Relaxed structures from a DFT study of CH2CCH2O adsorbed on Co(0001)

They can include metastable forms and reference structures, such as a clean host or a free molecule. Learned potentials proposed many of the starting structures, and made any amorphous part.

A slab (C3Co64H4O, net moment 103.5 μB), relaxed in rev-vdW-DF2 with the first 32 atoms held:
72
Lattice="9.913 0 0 -4.9565 8.5849 0 0 0 22.5" pbc="T T F"
Co 0 1.431 6
Co 2.478 1.431 6
Co 4.957 1.431 6
Co 7.435 1.431 6
Co -1.239 3.577 6
Co 1.239 3.577 6
Co 3.717 3.577 6
Co 6.196 3.577 6
Co -2.478 5.723 6
Co 0 5.723 6
Co 2.478 5.723 6
Co 4.957 5.723 6
Co -3.717 7.87 6
Co -1.239 7.87 6
Co 1.239 7.87 6
Co 3.717 7.87 6
Co 1.239 0.715 8.001
Co 3.717 0.715 8.001
Co 6.196 0.715 8.001
Co 8.674 0.715 8.001
Co 0 2.862 8.001
Co 2.478 2.862 8.001
Co 4.957 2.862 8.001
Co 7.435 2.862 8.001
Co -1.239 5.008 8.001
Co 1.239 5.008 8.001
Co 3.717 5.008 8.001
Co 6.196 5.008 8.001
Co -2.478 7.154 8.001
Co 0 7.154 8.001
Co 2.478 7.154 8.001
Co 4.957 7.154 8.001
Co 2.471 1.423 10.036
Co 4.939 1.437 9.988
Co 7.45 1.428 10.049
Co -1.232 3.576 10.037
Co 1.24 3.572 10.047
Co 3.718 3.575 10.034
Co 6.206 3.568 10.044
Co -2.47 5.723 10.034
Co 2.484 5.717 10.037
Co 4.965 5.722 10.029
Co -3.707 7.867 10.03
Co -1.221 7.864 10.046
Co 3.717 7.876 10.038
Co -0.008 1.413 10.057
Co 0.012 5.734 10.062
Co 1.238 7.867 10.053
Co 6.156 0.776 11.945
Co 1.24 0.696 11.98
Co 3.727 0.72 11.964
Co 0.019 2.844 11.974
Co 2.496 2.841 11.979
Co 4.958 2.857 11.962
Co 7.465 2.898 12.012
Co -1.239 5.016 11.961
Co 1.258 4.967 11.998
Co 3.758 4.987 11.963
Co 6.203 5.018 11.974
Co 2.512 7.088 11.985
Co -2.46 7.157 11.973
Co 4.967 7.157 11.961
Co 8.643 0.721 12.113
Co 0.004 7.151 12.099
C 7.132 0.555 13.53
O 1.33 6.879 13.56
C 8.009 1.625 13.859
H 7.579 2.679 13.864
C 1.802 7.963 14.389
H 8.739 1.555 14.679
H 2.658 7.598 14.989
H 0.993 8.261 15.083

A slab (C3Co64H4O, net moment 103.8 μB), relaxed in rev-vdW-DF2 with the first 32 atoms held:
72
Lattice="9.913 0 0 -4.9565 8.5849 0 0 0 22.5" pbc="T T F"
Co 0 1.431 6
Co 2.478 1.431 6
Co 4.957 1.431 6
Co 7.435 1.431 6
Co -1.239 3.577 6
Co 1.239 3.577 6
Co 3.717 3.577 6
Co 6.196 3.577 6
Co -2.478 5.723 6
Co 0 5.723 6
Co 2.478 5.723 6
Co 4.957 5.723 6
Co -3.717 7.87 6
Co -1.239 7.87 6
Co 1.239 7.87 6
Co 3.717 7.87 6
Co 1.239 0.715 8.001
Co 3.717 0.715 8.001
Co 6.196 0.715 8.001
Co 8.674 0.715 8.001
Co 0 2.862 8.001
Co 2.478 2.862 8.001
Co 4.957 2.862 8.001
Co 7.435 2.862 8.001
Co -1.239 5.008 8.001
Co 1.239 5.008 8.001
Co 3.717 5.008 8.001
Co 6.196 5.008 8.001
Co -2.478 7.154 8.001
Co 0 7.154 8.001
Co 2.478 7.154 8.001
Co 4.957 7.154 8.001
Co 0.015 1.434 10.029
Co 2.498 1.429 10.044
Co 7.439 1.424 10.034
Co -1.231 3.574 10.031
Co 1.252 3.581 10.041
Co 6.207 3.573 10.032
Co -2.472 5.723 10.028
Co 0.013 5.72 10.041
Co 2.486 5.712 10.049
Co -3.71 7.869 10.031
Co -1.237 7.878 10.033
Co 1.233 7.87 10.034
Co 3.727 7.869 10.026
Co 4.969 1.422 10.058
Co 3.727 3.587 10.056
Co 4.954 5.716 10.05
Co 1.242 0.718 11.972
Co 3.719 0.71 12.026
Co 8.714 0.729 11.969
Co 2.495 2.833 11.97
Co 7.439 2.849 11.974
Co 0.009 2.866 11.972
Co 4.974 2.868 11.966
Co -1.252 4.99 11.963
Co 1.195 4.98 12.028
Co 6.2 5 11.97
Co -2.499 7.133 11.973
Co -0.079 7.132 12.003
Co 2.491 7.21 11.963
Co 4.99 7.172 11.96
Co 6.272 0.712 12.053
Co 3.751 5.021 12.07
O 2.337 5.795 13.427
C 1.024 7.854 13.475
H 4.245 0.615 13.835
C -0.349 8.128 13.795
C 1.761 6.808 14.31
H -0.842 7.554 14.596
H 2.582 7.259 14.893
H 1.061 6.297 14.997

A slab (C3Co64H4O, net moment 103 μB), relaxed in rev-vdW-DF2 with the first 32 atoms held:
72
Lattice="9.913 0 0 -4.9565 8.5849 0 0 0 22.5" pbc="T T F"
Co 0 1.431 6
Co 2.478 1.431 6
Co 4.957 1.431 6
Co 7.435 1.431 6
Co -1.239 3.577 6
Co 1.239 3.577 6
Co 3.717 3.577 6
Co 6.196 3.577 6
Co -2.478 5.723 6
Co 0 5.723 6
Co 2.478 5.723 6
Co 4.957 5.723 6
Co -3.717 7.87 6
Co -1.239 7.87 6
Co 1.239 7.87 6
Co 3.717 7.87 6
Co 1.239 0.715 8.001
Co 3.717 0.715 8.001
Co 6.196 0.715 8.001
Co 8.674 0.715 8.001
Co 0 2.862 8.001
Co 2.478 2.862 8.001
Co 4.957 2.862 8.001
Co 7.435 2.862 8.001
Co -1.239 5.008 8.001
Co 1.239 5.008 8.001
Co 3.717 5.008 8.001
Co 6.196 5.008 8.001
Co -2.478 7.154 8.001
Co 0 7.154 8.001
Co 2.478 7.154 8.001
Co 4.957 7.154 8.001
Co 0.009 1.427 10.026
Co 2.486 1.43 10.029
Co 4.951 1.418 10.034
Co 7.438 1.424 10.032
Co 6.197 3.55 9.986
Co -1.235 3.581 10.041
Co 1.248 3.575 10.032
Co 3.727 3.587 10.044
Co -2.467 5.729 10.047
Co 0.009 5.722 10.036
Co -3.706 7.854 10.041
Co 1.24 7.864 10.047
Co 3.721 7.869 10.034
Co 2.498 5.72 10.06
Co 4.959 5.715 10.051
Co -1.252 7.861 10.056
Co 6.231 4.934 11.945
Co 1.249 0.715 11.962
Co 3.703 0.716 11.978
Co 6.187 0.735 11.979
Co 8.678 0.752 11.96
Co 0.018 2.856 11.972
Co 2.493 2.87 11.971
Co 4.968 2.86 11.961
Co 7.436 2.859 11.96
Co -1.189 5.008 12.01
Co 1.25 4.997 11.96
Co -0.001 7.173 11.976
Co 2.453 7.185 11.993
Co 4.918 7.208 11.983
Co 3.72 5.01 12.095
Co -2.483 7.116 12.112
C -3.368 5.886 13.528
O 4.165 6.289 13.564
H -1.307 5.208 13.859
C -2.002 6.11 13.853
C 5.341 6.149 14.388
H -1.693 6.774 14.674
H 5.458 7.069 14.993
H 5.195 5.296 15.078

A slab (C3Co64H4O, net moment 103.7 μB), relaxed in rev-vdW-DF2 with the first 32 atoms held:
72
Lattice="9.913 0 0 -4.9565 8.5849 0 0 0 22.5" pbc="T T F"
Co 0 1.431 6
Co 2.478 1.431 6
Co 4.957 1.431 6
Co 7.435 1.431 6
Co -1.239 3.577 6
Co 1.239 3.577 6
Co 3.717 3.577 6
Co 6.196 3.577 6
Co -2.478 5.723 6
Co 0 5.723 6
Co 2.478 5.723 6
Co 4.957 5.723 6
Co -3.717 7.87 6
Co -1.239 7.87 6
Co 1.239 7.87 6
Co 3.717 7.87 6
Co 1.239 0.715 8.001
Co 3.717 0.715 8.001
Co 6.196 0.715 8.001
Co 8.674 0.715 8.001
Co 0 2.862 8.001
Co 2.478 2.862 8.001
Co 4.957 2.862 8.001
Co 7.435 2.862 8.001
Co -1.239 5.008 8.001
Co 1.239 5.008 8.001
Co 3.717 5.008 8.001
Co 6.196 5.008 8.001
Co -2.478 7.154 8.001
Co 0 7.154 8.001
Co 2.478 7.154 8.001
Co 4.957 7.154 8.001
Co 2.473 1.435 10.044
Co 4.974 1.438 10.042
Co -1.235 3.567 10.033
Co 1.243 3.568 10.043
Co 3.715 3.565 10.047
Co 6.202 3.569 10.018
Co -2.474 5.715 10.03
Co 0.006 5.714 10.028
Co 2.482 5.721 10.036
Co 4.963 5.715 10.029
Co -1.235 7.861 10.024
Co 1.246 7.879 10.042
Co 3.723 7.858 10.037
Co 0.012 1.415 10.059
Co 7.428 1.413 10.058
Co -3.71 7.874 10.053
Co 3.752 0.66 11.95
Co 8.681 0.7 11.976
Co -0.021 2.87 11.97
Co 2.478 2.919 12.032
Co 4.992 2.924 12.017
Co 7.456 2.857 11.96
Co -1.233 5.001 11.974
Co 1.247 5.007 11.974
Co 3.723 5.013 11.975
Co 6.19 5.004 11.969
Co -2.47 7.104 11.961
Co 0.005 7.12 11.96
Co 4.962 7.145 11.974
Co 2.479 7.154 11.979
Co 1.232 0.677 12.069
Co 6.171 0.691 12.111
O 2.597 1.511 13.411
C 5.037 1.753 13.526
C 6.288 1.323 14.066
H 7.109 2.045 14.192
C 3.748 1.47 14.292
H 3.774 0.49 14.806
H 6.305 0.529 14.828
H 3.618 2.265 15.05

A slab (C3Co64H4O, net moment 103.5 μB), relaxed in rev-vdW-DF2 with the first 32 atoms held:
72
Lattice="9.913 0 0 -4.9565 8.5849 0 0 0 22.5" pbc="T T F"
Co 0 1.431 6
Co 2.478 1.431 6
Co 4.957 1.431 6
Co 7.435 1.431 6
Co -1.239 3.577 6
Co 1.239 3.577 6
Co 3.717 3.577 6
Co 6.196 3.577 6
Co -2.478 5.723 6
Co 0 5.723 6
Co 2.478 5.723 6
Co 4.957 5.723 6
Co -3.717 7.87 6
Co -1.239 7.87 6
Co 1.239 7.87 6
Co 3.717 7.87 6
Co 1.239 0.715 8.001
Co 3.717 0.715 8.001
Co 6.196 0.715 8.001
Co 8.674 0.715 8.001
Co 0 2.862 8.001
Co 2.478 2.862 8.001
Co 4.957 2.862 8.001
Co 7.435 2.862 8.001
Co -1.239 5.008 8.001
Co 1.239 5.008 8.001
Co 3.717 5.008 8.001
Co 6.196 5.008 8.001
Co -2.478 7.154 8.001
Co 0 7.154 8.001
Co 2.478 7.154 8.001
Co 4.957 7.154 8.001
Co -0.018 1.437 9.988
Co 2.494 1.429 10.048
Co 7.427 1.423 10.036
Co -1.239 3.576 10.034
Co 1.249 3.569 10.044
Co 3.725 3.577 10.037
Co 6.197 3.572 10.046
Co -2.473 5.718 10.037
Co 0.008 5.723 10.029
Co 2.486 5.723 10.034
Co -1.24 7.877 10.04
Co 1.249 7.867 10.03
Co 3.736 7.865 10.047
Co 4.949 1.414 10.057
Co 4.969 5.735 10.062
Co -3.718 7.868 10.054
Co 1.2 0.779 11.944
Co 6.197 0.697 11.98
Co 8.684 0.721 11.964
Co 4.976 2.845 11.974
Co 7.452 2.842 11.979
Co 0.001 2.859 11.962
Co 2.509 2.901 12.011
Co -1.199 4.988 11.963
Co 1.247 5.02 11.974
Co 3.719 5.019 11.961
Co 6.215 4.966 11.995
Co -2.445 7.088 11.988
Co 0.011 7.158 11.962
Co 2.497 7.158 11.974
Co 3.687 0.724 12.113
Co 4.963 7.152 12.102
C 2.178 0.569 13.53
O -3.623 6.894 13.566
C 3.054 1.642 13.854
H 2.62 2.694 13.858
C -3.153 7.98 14.391
H 3.785 1.577 14.673
H -2.297 7.618 14.994
H -3.963 8.281 15.084
